First-principles data

formula; symmetry; case; method; remark; net spin on the atom (in its Voronoi cell) [electrons]
o-HfO₂; Pca2₁, No. 29; substitutional silicon impurity at the hafnium site complexed with the oxygen self-interstitial (Si_Hf–Oᵢ), charge +1, spin 1/2, about C1 symmetry, nucleus: Hf with 8 O at 2.03 to 2.87 Å, 2.87 Å from the atom with the most spin; r²SCAN on HSE06 geometries; the electron may be partly the host's own; -0.001
monoclinic ZrO2; P21/c; Se on O's site, charge +3, spin 1/2, on the O site with 3 Zr at a mean 2.09 Å, about C1 symmetry, nucleus: Se with 2 O at 1.90 to 2.04 Å and 4 Zr at 2.58 to 3.03 Å, part of the defect and with the most spin; r²SCAN on HSE06 geometries; this charge is never the stable one; 0.458
diamond cubic Si; Fd-3m; Te on Si's site next to Zn on Si's site, charge +1, spin 1/2, about Cs symmetry, nucleus: Si with 4 Si at 2.35 to 2.36 Å, 3.78 Å from the atom with the most spin, mean of 2 alike; r²SCAN on HSE06 geometries; probably depends on the cell's size; 0.013
C; Fd-3m; Zn on C's site, charge +1, spin 3/2, about Td symmetry, nucleus: C with 4 C at 1.53 to 1.54 Å, 3.72 Å from the atom with the most spin, mean of 12 alike; r²SCAN on HSE06 geometries; -; 0.010